Computed values

* isolated Ag atom adsorbed at the B-type ledge of Re(0001) (triangular microfacet geometry): r2SCAN+rVV10 energy at the lower step edge relative to the terrace -0.378 eV
* single Mo adatom at an A step (with a square microfacet) of Os(0001): RPBE energy at the lower step edge relative to the terrace -1.292 eV
* isolated Ru adatom at a close-packed step edge of V(110): r2SCAN+rVV10 energy at the lower step edge relative to the terrace -0.500 eV
* single Mn adatom at an A step (with a square microfacet) of Al(111): RPBE (remark: the adatom is metastable, as it's lower once it enters or rearranges the surface) energy at the lower step edge relative to the terrace -0.898 eV